formula & space group & case & method & remark & result \\
\hline
Sc$_3$AsTe & P2$_1$/m & indium-for-scandium substitution ($\mathrm{In_{Sc}}$) (12-fold site), 1-in-18 replacement & OFR2 & - & near-Fermi-level density of states (DOS, window half-width ≈ 0.4 eV) 0.740 states/eV per atom \\
Hf$_2$Ge & I4/mcm & palladium-for-germanium substitution ($\mathrm{Pd_{Ge}}$), x_Pd = 25% & r2SCAN+SOC & - & near-Fermi-level density of states (DOS, window half-width ≈ 0.4 eV) 0.646 states/eV per atom \\
Hf2TiGeO8 & P2/m & neutral Ti-on-Hf antisite, 24-atom cell & r²SCAN & - & calculated max. energy gap near E$_F$ 2.460 eV; calculated HOMO-LUMO gap 2.460 eV \\
Sc$_8$Se & P$\bar{6}$2m & neutral interstitial scandium ($\mathrm{Sc_{i}}$), 27-site supercell & r²SCAN & - & largest displacement of a host atom 0.792 Å \\
La$_2$Pt$_3$InGe$_4$ & P$\bar{4}$m2 & - & SG4 & - & near-Fermi-level density of states (DOS, window half-width ≈ 0.4 eV) 0.340 states/eV per atom \\
SrAgCuGe$_2$ & I$\bar{4}$m2 & - & HSE & - & c$_{33}$ 123.4 GPa; c$_{44}$ 42.37 GPa; ν$_H$ 0.263 \\
Ti$_6$CN$_3$ & P2$_1$/m & (001)-oriented surface, thickness t = 8.3 Å & HSE & - & work function 3.47 eV \\
Ta2Nb5 & I4/mmm & (110) surface, 11.6 Å film & r2SCAN+D3(BJ)+SOC & - & γ$_{surf}$ 2.79 J m-2 \\
In$_3$AlN$_3$As & Pm & neutral indium on the arsenic site ($\mathrm{In_{As}}$), 32-site supercell & r²SCAN & - & mean radial shift ⟨Δr⟩ of the defect's first neighbours (negative if inward) -0.071 Å; largest displacement of a host atom 0.743 Å \\
ScMnPb & P4/nmm & - & HISS & - & calculated E$_{gap}$ 0.00 eV \\
NiAs-type SnCu & - & - & HSE & - & near-Fermi-level density of states (DOS, window half-width ≈ 0.4 eV) 0.287 states/eV per atom \\
SrMn$_2$F$_6$ & P$\bar{3}$1m & neutral lithium in an interstitial position ($\mathrm{Li_{i}}$), 27-site supercell & HSE & doubtful: the moment doesn't fit the electron count, so bands are partly filled on this k-mesh & calculated max. energy gap near E$_F$ 4.068 eV; calculated HOMO-LUMO gap 0.000 eV; total magnetic moment per cell 30.75 μB; largest atomic spin magnetic moment 4.670 μB \\
CaPt$_5$Sb & P$\bar{1}$ & - & HSE & - & near-Fermi-level density of states (DOS, window half-width ≈ 0.4 eV) 0.477 states/eV per atom \\
SrYLuF8 & C2 & - & GGA-PBEsol & doubtful & hole eff. mass (directional harmonic avg.) 4.498 mₑ \\
NbSn2S4Se2 & C2/m & - & HSE06+D3(BJ) & - & near-Fermi-level density of states (DOS, window half-width ≈ 0.2 eV) 0.165 states/eV per atom \\
SrCa$_3$O$_4$ & Pm$\bar{3}$m & scandium-for-strontium substitution ($\mathrm{Sc_{Sr}}$), 1-in-4 replacement & r²SCAN & doubtful: the moment doesn't fit the electron count, so bands are partly filled on this k-mesh & total magnetic moment per cell 0.778 μB; largest atomic spin magnetic moment 0.093 μB \\
Cs4Te5Se & Cm & - & WC & doubtful: it includes the strain energy of another functional's geometry & E$_{mix}$ (ref. Cs$_2$Te$_3$ and Cs$_2$Se$_3$, both Cmc21) 23.81 meV per atom \\
BaRh2B2 & I4/mmm & (101) surface, 3.7 Å film & HSE & - & work function 3.97 eV \\
CaLaZn & I4mm & (110)-oriented surface, thickness t = 12.7 Å & r2SCAN+SOC & doubtful: it includes the strain energy of another functional's geometry & γ$_{surf}$ 0.72 J m-2 \\
Sc$_5$NiAg$_4$ & - & (110)-oriented slab, approximately 9 Å thick, indexed in the ordered unit cell, with Au on the outermost Ag sites & BEEF-vdW & - & calculated E$_{gap}$ 0.00 eV \\
Sr$_4$NiS$_6$ & R$\bar{3}$c & - & HSE & - & electron effective mass 0.61 mₑ \\
Fe3Sn & Fm-3m & Zn substituting for Fe (next to 4 Fe and 4 Sn), 4.17% Zn & r²SCAN & - & near-Fermi-level density of states (DOS, window half-width ≈ 0.4 eV) 0.718 states/eV per atom; degree of spin polarisation around E$_F$ -56.66 %; total magnetic moment per cell 58.02 μB; largest atomic spin magnetic moment 2.823 μB \\
Co4PtNi3 & R3m & (11-20) surface, 6.3 Å film & GGA-PBEsol & - & γ$_{surf}$ 2.50 J m-2 \\
Sn5CdTe6 & C2/m & - & PET-MAD-S 1.6 (machine-learned potential) & - & formation energy per atom -0.31 eV/atom \\